Calculations on the reaction LaBr* + F* + HBr(g) → LaBr2* + HF(g) at a top La atom (originally bonded to 9 F) on LaF3(0001) (1.33 nm² cell) with RPBE//r²SCAN+rVV10 (remark: not checked against measurements) yield a reaction energy of the ligand's uptake of 0.06 eV.